Simulation summary

1. AuYO2 in P6_3/mmc, No. 194, (10-10) face, 9.2 Å slab: DFT-LDA electron affinity χ 2.90 eV